Calculated properties

crystal, case, functional, remark, ionisation energy [eV]
CdO2Pb, 2D form, rev-vdW-DF2, doubtful, 4.1